Simulation summary

Task: estimate the GGA-PBE result for ordered W$_{0.25}$Mo$_{0.75}$N [P$\bar{3}$m1, no. 164].
Answer: unit-cell edge length a 2.854 Å and cell length c 11.45 Å

Q: What does GGA-PBEsol give for SnSi$_{4}$CGe$_{4}$ [Cm, no. 8]?
A: The unit-cell edge length a is 12.81 Å, the b-axis length is 3.782 Å and the cell length c is 9.382 Å.

Q: What does GGA-PBEsol give for In replacing Sn (next to 1 Ge and 3 Sn) in ordered Sn$_{0.4}$Ge$_{0.6}$ [Cm, no. 8] (25% In)?
A: The unit-cell edge length a is 22.40 Å, the b-axis length is 4.099 Å, the cell length c is 6.135 Å, the avg. dopant–NN distance (4 neighbors) is 2.774 Å and the atomic volume change ΔΩ/Ω$_{0}$ is -0.885 %.

Task: estimate the GGA-PBEsol result for a two-dimensional (2D) nanosheet of MoTe$_{2}$.
Answer: unit-cell edge length a 3.483 Å and height difference Δz between the highest and lowest atoms 3.605 Å

Task: estimate the GGA-PBE result for MgCd5S3Se3 [P3m1].
Answer: unit-cell edge length a 4.270 Å and cell length c 20.87 Å

Q: What does GGA-PBEsol give for Ge replacing Sb (next to 2 Ga and 2 In) in InGaAlSb$_{3}$ [Imm2, no. 44] (6.67% Ge)?
A: The unit-cell edge length a is 4.394 Å, the b-axis length is 4.407 Å, the cell length c is 18.75 Å, the avg. dopant–NN distance (4 neighbors) is 2.534 Å and the atomic volume change ΔΩ/Ω$_{0}$ is -1.652 %.

Q: What does GGA-PBEsol give for O replacing C in Ta$_{2}$W$_{3}$CN$_{4}$ [P$\bar{6}$m2, no. 187] (1 in 4)?
A: The unit-cell edge length a is 2.895 Å, the cell length c is 14.34 Å, the avg. dopant–NN distance (6 neighbors) is 2.233 Å and the atomic volume change ΔΩ/Ω$_{0}$ is -0.329 %.

Task: estimate the GGA-PBE result for Ti replacing Sc in ScHf$_{3}$ [P6$_{3}$/mmc, no. 194] (1 in 6).
Answer: unit-cell edge length a 6.412 Å, cell length c 5.033 Å, avg. dopant–NN distance (12 neighbors) 3.131 Å and atomic volume change ΔΩ/Ω$_{0}$ -1.136 %

Task: estimate the LDA result for ordered In$_{0.8}$Al$_{0.2}$P$_{0.6}$As$_{0.4}$ [Cm, no. 8].
Answer: unit-cell edge length a 7.132 Å, b-axis length 4.133 Å, cell length c 17.01 Å, crystal density 4.875 g/cc, average distance from each atom to its closest neighbor 2.503 Å and mean separation ⟨d⟩ between arsenic and its 4 closest neighbors 2.555 Å

Q: What does r²SCAN give for ordered RbO$_{3}$I$_{0.5}$Br$_{0.5}$ [R3m, no. 160]?
A: The unit-cell edge length a is 6.318 Å and the cell length c is 16.03 Å.

Q: What does GGA-PBE give for S replacing Cl in FePCl [Pmn2$_{1}$, no. 31] (25% S)?
A: The unit-cell edge length a is 3.266 Å, the b-axis length is 4.903 Å, the cell length c is 5.513 Å, the avg. dopant–NN distance (3 neighbors) is 2.308 Å and the atomic volume change ΔΩ/Ω$_{0}$ is -5.020 %.

Q: What does GGA-PBE give for O replacing C in V$_{3}$CN$_{2}$ [P$\bar{3}$m1, no. 164] (1 in 4)?
A: The unit-cell edge length a is 2.923 Å, the cell length c is 7.208 Å, the avg. dopant–NN distance (6 neighbors) is 2.205 Å and the atomic volume change ΔΩ/Ω$_{0}$ is 0.529 %.